FeNpTiO6 (P42nm) by r2SCAN+U → heat of formation -2.8 eV per atom
Mg4ScY (Immm, No. 71) by r2SCAN meta-GGA → heat of formation 0.0 eV per atom
Pb2Rb2O3 (I2_13, No. 199) by r2SCAN meta-GGA → heat of formation -1.4 eV per atom
SrAu4Sn12 (Im-3) by r2SCAN meta-GGA → heat of formation -0.2 eV per atom
Ta4Hf2Ge3C3 (C2/c, No. 15) by r2SCAN meta-GGA → heat of formation -0.7 eV per atom
Pd4RhCo (C2/m, No. 12) by r2SCAN meta-GGA → heat of formation 0.1 eV per atom
CrScAsO6 (P4_2nm, No. 102) by r2SCAN+U → heat of formation -2.3 eV per atom
PdCo (Pmma, No. 51) by r2SCAN meta-GGA → heat of formation 0.0 eV per atom
Mg7Ba3Ge4 (C2/m, No. 12) by r2SCAN meta-GGA → heat of formation -0.4 eV per atom
AuPt2Pd5 (C2/m, No. 12) by r2SCAN meta-GGA → heat of formation 0.0 eV per atom
(NH4)2Cu2P6O18·8H2O (P-1, No. 2) by r2SCAN+rVV10 → heat of formation -1.4 eV per atom
Na2RbSbO4 (I-42m, No. 121) by r2SCAN meta-GGA → heat of formation -1.7 eV per atom
HfMn2Te4 (C2/m, No. 12) by r2SCAN+rVV10 → heat of formation -0.7 eV per atom
ZrSc3Ag3S8 (R-3m, No. 166) by r2SCAN meta-GGA → heat of formation -1.5 eV per atom
PtCo3Sc2 (R-3m, No. 166) by r2SCAN meta-GGA → heat of formation -0.6 eV per atom
NbTaMnO6 (P2_12_12, No. 18) by r2SCAN+U → heat of formation -2.9 eV per atom